Computed values

Formula, Space group, System, Method, Remark, Result, expt.
Cd2SSe, P3m1, +3.38% shear strain between [11-20] and [1-100], DFT-PBEsol, -, theoretical minimum vertical band gap 0.550 eV, -
HfN, P63/mmc, -, hybrid DFT (HSE06), -, theoretical electronic band gap 0.0 eV, "HfN (Fm-3m): band gap = 0 eV (a metal, no gap)"
thortveitite-type Mg2As2O7, -, +2% [010] uniaxial strain, r2SCAN+rVV10, -, CBM effective mass 0.41 m_e, -
Ta2MnFeIr2Al2, P-4m2, -, DFT-PBEsol, -, volume per atom 14 Å³ per atom, -
Hf3Co6B3Si2Ge, Fmm2, -2.25% (001) biaxial strain, HISS, -, theoretical electronic band gap 0.0 eV, -
DyNi2Pb, Fm-3m, -, PBEsol+DMFT, -, largest screened d-shell local moment in the paramagnetic phase 0.108 μ_B; largest equal-time local magnetic moment of any d shell 0.969 μ_B; quasiparticle mass enhancement 1.361, -
RhNi7, Fm-3m, -0.8% biaxial strain in the (001) plane, DFT (r2SCAN), -, density of electronic states g(E) within roughly 0.2 eV on either side of the Fermi level 1.197 states/eV per atom; spin polarization around the Fermi energy -74.16 %; maximum atom-resolved spin moment 0.876 μ_B; orbital magnetic moment μ_L of the most magnetic species 0.054 μ_B; total energy per atom referenced to zero strain 1.314 meV atom⁻¹; average in-plane stress (σ_xx + σ_yy)/2 (tensile > 0) -2.489 GPa, -
Ti2MnPt2CuSn2, P-4m2, -, DFT (r2SCAN), doubtful, volume per atom 16 Å³ per atom, -
InGa2Al3As6, P3m1, at the lattice parameters of InGa2Al3P6, PET-OMat-S (machine-learned potential), -, K_0 103 GPa, -
CsO2Cl, Cmcm, -3% biaxial strain in the (100) plane, mTASK, -, CBM effective mass 1.05 m_e, -
La4SnPTe2, P2/m, -, DFT-PBEsol, -, density of electronic states g(E) within roughly 0.2 eV on either side of the Fermi level 0.390 states/eV per atom; Voigt–Reuss–Hill shear modulus 32.46 GPa; isotropic Young's modulus in the Voigt–Reuss–Hill (VRH) scheme 82.63 GPa; polycrystalline Poisson's ratio ν (Hill average) 0.273; longitudinal acoustic velocity (polycrystalline average) 4.059 km s⁻¹; shear sound speed (polycrystalline) 2.269 km s⁻¹, -
Xe, Fm-3m, -, DFT (LDA), -, volume per atom 50 Å³ per atom, -
Hf2Sn, I4/mmm, -1.5% (001) biaxial strain, DFT-PBEsol, -, mean Fermi speed 3.332 10⁵ m/s; total energy per atom referenced to zero strain 6.314 meV atom⁻¹; average in-plane stress (σ_xx + σ_yy)/2 (tensile > 0) -3.229 GPa, -
RuNiSi, P4/nmm, on the lattice of PtNiSi, AM05+SOC, -, magnetic moment 0.2 μB/atom, -
TiPtO4, P2/m, -, MS-B86bl, -, ΔH_f -1.6 eV per atom, -
Mg3Zn3Se4Te2, P3m1, at the lattice parameters of Mg3Cd3Se4Te2, DFT-PBEsol, -, Θ_D (elastic) 228.4 K, -